Calculated properties

We ran r2SCAN with HSE06 band edges on C on Y's site in YAG (Y3Al5O12) (Ia-3d) (in the growth that favours it most, with chemical potentials relative to the elements of 0 eV for C and -6.61 eV for Y) (remark: not checked against measurements) and found that its charge-state +1 formation energy (E_F at the VB maximum) is 2.34 eV, its charge-state 0 formation energy (E_F at the VB maximum) is 5.69 eV, its charge-state -1 formation energy (E_F at the VB maximum) is 9.80 eV, its charge-state -2 formation energy (E_F at the VB maximum) is 14.68 eV and its formation energy with the Fermi level at midgap is 5.47 eV.

When the aqueous-phase complexation reaction TaO(OH)3(H2O)2 + NCS⁻ + H⁺ ⇌ Ta(NCS)(OH)4(H2O) + H2O (ligand, in any protonation state: thiocyanate) is calculated with r2SCAN-D4/SMD//B3LYP-D4 with no outer waters and a literature proton hydration energy (remark: not checked against measurements, and ωB97M-V/SMD's mean absolute error on binding constants is 8.1 log units), the log K at 25 °C is 9.5.

We ran harmonic transition-state theory on r2SCAN+rVV10//rev-vdW-DF2 on MoF4(ad) → MoF3(ad) + F(ad) on β-Mo2N(001) (Mo/N-terminated) (remark: the same calculation in rev-vdW-DF2 missed its lab check on barriers; may include the slab's own magnetism) and found that its log10 of the forward rate coefficient in s⁻¹ at 200 °C is 1.4, its log10 of the forward rate coefficient in s⁻¹ at 300 °C is 3.4 and its log10 of the forward rate coefficient in s⁻¹ at 400 °C is 4.9.

When the gas-phase reaction MoOF4 + SiF(OSiH3)3 → Mo(OSi(OSiH3)3)F5 (second reactant: a molecular model of a fluoride; surface modeled: silica) is calculated with ωB97M-V//ωB97X-D3(BJ) (ωB97X-V for some structures) (remark: not checked against measurements), the activation enthalpy at 298 K relative to the separated reactants on the singlet surface is 117.4 kJ mol⁻¹.

We ran r2SCAN+rVV10 on MoCl5 adsorbed on Si(100)-(2×1) with two H per dimer, one on each dimer atom (1.18 nm² periodic slab model) and found that its change in surface dipole moment per simulation cell upon adsorption (positive when its positive end faces outward) is -0.23 e Å, its ΔE_ZPE of adsorption is 0.00 eV and its entropy change on adsorption (harmonic approximation, 250 °C, 1 bar) is -164 J/(mol K).

When CH3C(CH3)N(ads) on CoSi(100) with Co/Si termination is calculated with rev-vdW-DF2 (remark: this method missed its lab check), the formation energy relative to CH4(g), NH3(g) and H2(g) is 1.75 eV.

We ran transition-state theory on ωB97M-V//r2SCAN+rVV10 on the reaction N-[C2H6ClSi]* + Ru(EtCp)2 → N-Ru(EtCp)* + [C2H6ClSi]EtCp (Ru(EtCp)2 = bis(ethylcyclopentadienyl)ruthenium) at a full inhibitor layer of dichlorodimethylsilane (bound by SiMe2Cl2 + H* → SiC2H6Cl* + HCl; 2.6 per nm²), less one molecule per cell, on amorphous Si3N4 with 4.3 NH2 and 4.3 NH per nm² (1.16 nm² cell, gas at 10 Pa) (remark: not checked against measurements; from a constrained structure, not a true saddle; its edge-sharing tetrahedra may be unusually reactive; one patch of a glass that a learned potential made; the slab has a lower form; with estimated vibrations) and found that its log10 of the forward rate constant from the adsorbed state (s⁻¹) at 250 °C is -46.6.

When a 5-layer stack of WS2 in AbA BaB CbC BaB AbA stacking (registry given bottom first, anions in caps) is calculated with HSE06 on r2SCAN+rVV10 geometries (remark: not checked against measurements), the calculated band gap E_g is 1.69 eV.

When V on W (substitutional) in a freestanding 2H-WSe2 monolayer is calculated with HSE06 (remark: such values missed their lab check), the (+/0) defect level above the top of the valence band is -0.15 eV, the (+/0) defect level below the bottom of the conduction band is 2.22 eV, the (+1/0) transition level referenced to vacuum is -5.62 eV, the (0/-) defect level above the top of the valence band is 0.64 eV, the (0/-) defect level below the bottom of the conduction band is 1.43 eV and the (0/-1) transition level referenced to vacuum is -4.83 eV.

We ran rev-vdW-DF2 on the reaction MoCpN* → Mo(Cp)* + N* on Mo(110) and found that its TS Mo···N distance (bond cleavage) is 3.02 Å, its magnitude of the TS imaginary frequency with the slab atoms held fixed is 231 cm-1, its q_ads(TS), net Bader charge is -1.77 e and its zero-point energy correction to the forward activation energy is -0.03 eV.

When interstitial Cu in MgO (Fm-3m) (charge +1, no free-carrier scattering, 1e20 defects/cm³) is calculated with HSE06 (partly with r2SCAN force constants) + T-matrix and Boltzmann transport (remark: the same calculation in r2SCAN missed its lab check on dopants that give free carriers; the defect's scattering is probably a little low; may not be converged in the phonon mesh; rough, as an atom is too loosely held to be harmonic), the κ_L (300 K, boundary MFP 20 nm) is 14.4 W/m·K, the κ_L (300 K, boundary MFP 100 nm) is 21.1 W/m·K and the κ_L (300 K, boundary MFP 1000 nm) is 26.9 W/m·K.

We ran LC-ωPBE-D3(BJ)/SMD//B3LYP-D4 on the aqueous cleavage of the Si-N bond of Si(NH2)2(OH)-N(SiH3)2 (a cluster model of silicon nitride) by water (3 further explicit waters, in pure water, associative path) (remark: this method missed its lab check) and found that its free energy of the pre-reaction complex with respect to the isolated reactants at 25 °C is 13.6 kJ mol⁻¹, its Gibbs free energy of the first transition state (Si-O bond formation and 2 H transfers) relative to the separated reactants at 25 °C is 55.9 kJ mol⁻¹, its ΔG of the adduct intermediate with respect to the separate reactants at 25 °C is 4.5 kJ mol⁻¹, its Gibbs free energy of TS2 (Si–N bond cleavage with 2 H transfers) relative to the separated reactants at 25 °C is 54.2 kJ mol⁻¹ and its G_rel of the product complex (25 °C, reference: infinitely separated reactants) is -42.0 kJ mol⁻¹.